First-principles data

With r²SCAN, we obtain for Sc<sub>2</sub>SbS (Pnma) a transport spin polarisation P<sub>t</sub> (negative for minority spin) of 0.00 %, a ħω_p (minimum over directions) of 1.48 eV, a maximum plasma frequency over all directions of 2.55 eV, a resistivity–mean free path product of 35.0 10⁻¹⁶ Ω m², a resistivity × electron MFP, best axis of 26.3 10⁻¹⁶ Ω m² and a ρ × λ (worst-case axis) of 78.6 10⁻¹⁶ Ω m².
Calculations on BeZnGe<sub>2</sub>As<sub>4</sub> (I-42m) with HSE yield a theoretical direct band gap of 0.72 eV, a density of 5.11 g/cm3 and a decomposition energy ΔE<sub>d</sub> (compound minus competing phases) of 17 meV atom⁻¹.
With r²SCAN+rVV10, we obtain for InAlSe<sub>3</sub> (P6<sub>1</sub>) a magnetization M of 0.00 Bohr magnetons per atom.
Calculations on Ba<sub>3</sub>Cr<sub>2</sub>S<sub>6</sub> (R-3c) (temperature: 300, mass of: Ba, mass: 45.0) with Boltzmann equation in r²SCAN, with Ba's mass set to 45 yield a mean phonon Γ/ω at 300 K (r2SCAN BTE, atomic mass of one species altered) of 1.53 %, a relative coherence contribution to the lattice thermal conductivity at 300 K (BTE, r2SCAN, one element's mass changed) of 12.02 %, a r2SCAN BTE 4ph share of heat-carrying phonon scattering at T = 300 K with mass substitution on one element of 4.7 % and a phonon MFP at 50% κ<sub>L</sub> accumulation at 300 K from the r2SCAN BTE with the atomic mass of one element modified of 19.2 nm.
With r²SCAN, we obtain for the (10-10) facet of Rh<sub>3</sub>CuAl<sub>2</sub> (P-3m1) an electron work function of 4.68 eV.
With r²SCAN, we obtain for Pd<sub>13</sub>Te<sub>3</sub> (Fd-3m) a ratio of the second-largest to the largest principal plasma energy of 1, a solar absorptance of a flat surface of 38 %, a T<sub>vis</sub> (daylight, 10 nm thick film) of 32 %, a plasmonic figure of merit −ε′/ε″ at 633 nm of 0.37, a spectral reflectance at 633 nm of 59 % and a polarised reflectance contrast ΔR at 633 nm of 0 points.
With r²SCAN+rVV10, we obtain for In<sub>3</sub>S (R-3m) a shear modulus G of 19 GPa and an E-modulus of 51 GPa.
Calculations on pyrite-type PbO<sub>2</sub> (Pa-3) with r²SCAN yield a B<sub>0</sub> of 161 GPa. In the lab, PbO2 (rutile type, P42/mnm) shows a bulk modulus of 175 GPa.
Calculations on ZrNbGa (P6<sub>3</sub>/mmc) with r²SCAN yield a V/N of 18.3 A^3/atom.
Calculations on In2SnO4 (Ama2) with r²SCAN yield a magnetization M of 0.00 Bohr magnetons per atom.
Calculations on In<sub>3</sub>AsS<sub>2</sub> (Pmn2<sub>1</sub>) with r²SCAN+rVV10 yield a magnetization M of 0.00 Bohr magnetons per atom.
Calculations on the (20-3) surface of MgInF5 (C2/c) with r²SCAN (remark: perhaps lowered by a distortion) yield a surface formation energy of 0.29 J m-2.
Calculations on Na<sub>2</sub>Zn<sub>3</sub>F<sub>8</sub> (C2/m) with HSE yield a theoretical direct band gap of 6.89 eV.
With r²SCAN, we obtain for TaNbReB<sub>4</sub> (Imm2) a V/N of 10.1 A^3/atom.
With Meep, on r²SCAN+rVV10, we obtain for K<sub>2</sub>Li<sub>2</sub>Te<sub>5</sub> (Cmcm) (gap: own, wavelength: 248, period: 100, width: 30, height: 150) a 248 nm extinction ratio as a wire-grid polarizer of 34.9 dB and a pass-axis transmittance of the wire grid at 248 nm of 44 %.
Calculations on Sb4Te3S3 (Pmc21) with HSE06+D3 yield an E<sub>f</sub> of -0.17 eV/atom.